compound, case, method, remark, result
"first intermediate in the aqueous cleavage of the Ge-Ge bond of Ge(OH)2-Ge on an edge of a ten-atom cage cut from germanium and capped with H, as on a (100) face (a cluster model of germanium) by HF2⁻", "3 further explicit waters, etchant at 1 mol/L, associative path; at this point: adduct", ωB97M-V/SMD//B3LYP-D4, -, Ge-Ge Wiberg bond order (bond to the leaving group) 0.92; intrinsic atomic orbital charge on the central Ge 0.98 e; intrinsic atomic orbital charge on the leaving Ge 0.02 e; Ge-F Wiberg bond order (new bond) 0.45
the transition state in the aqueous oxidation of the Ge-Ge bond of GeH2(GeH3)-GeH3 (a cluster model of germanium) by H2O2 with F⁻, "3 further explicit waters, etchant at 1 mol/L, its parts already together, one-step oxidation; at this point: 2 Ge-O bonds form, Ge-Ge breaks, O-O breaks and H transfer", ωB97M-V/SMD//B3LYP-D4, -, Ge-Ge Wiberg bond order (bond to the leaving group) 0.77; intrinsic atomic orbital charge on the central Ge 0.16 e; intrinsic atomic orbital charge on the leaving Ge 0.42 e; Ge-O Wiberg bond order (forming bond) 0.19
the first transition state in the aqueous oxidation of the Ge-Ge bond of Ge(GeH3)(OH)2-GeH3 (a cluster model of germanium) by peracetic acid, "3 further explicit waters, etchant at 1 mol/L, multistep oxidation; at this point: Ge-O forms and H transfer", ωB97M-V/SMD//B3LYP-D4, -, Ge-Ge Wiberg bond order (bond to the leaving group) 0.94; intrinsic atomic orbital charge on the central Ge 0.87 e; intrinsic atomic orbital charge on the leaving Ge 0.32 e; Ge-O Wiberg bond order (forming bond) 0.12
second transition state in the aqueous oxidation of the Ge-Ge bond of GeH2(OH)-GeH3 (a cluster model of germanium) by H2O2 with HF, "3 further explicit waters, etchant at 1 mol/L, its parts already together, multistep oxidation; at this point: Ge-F forms, Ge-O forms, Ge-Ge breaks, O-O breaks and H transfer", ωB97M-V/SMD//B3LYP-D4, "probably too high, as this functional overestimates saddles with a long O-O bond", Ge-Ge Wiberg bond order (bond to the leaving group) 0.67; intrinsic atomic orbital charge on the central Ge 0.79 e; intrinsic atomic orbital charge on the leaving Ge 0.35 e
second transition state in the aqueous oxidation of the Ge-Ge bond of Ge(OGeH3)3-GeH3 (a cluster model of germanium under its native oxide) by HO2⁻, "3 further explicit waters, etchant at 1 mol/L, multistep oxidation; at this point: Ge-O forms, Ge-Ge breaks and O-O breaks", ωB97M-V/SMD//B3LYP-D4, "probably too high, as this functional overestimates saddles with a long O-O bond", Ge-Ge Wiberg bond order (bond to the leaving group) 0.58; intrinsic atomic orbital charge on the central Ge 1.39 e; intrinsic atomic orbital charge on the leaving Ge 0.34 e